First-principles data

Y3GaTe2 (space group C2/m) | r²SCAN, harmonic | lowest optical phonon at Γ (negative if imaginary) by r2SCAN: 75 cm⁻¹ | highest phonon at Γ without the LO shift by r2SCAN: 182 cm⁻¹ | lowest phonon among the waves that double the cell (negative if imaginary) by r2SCAN: 48 cm⁻¹ | most imaginary phonon (negative, or 0 if there is none) by r2SCAN: 0 cm⁻¹ | top of the phonon spectrum by r2SCAN: 198 cm⁻¹ | mean phonon frequency by r2SCAN: 124 cm⁻¹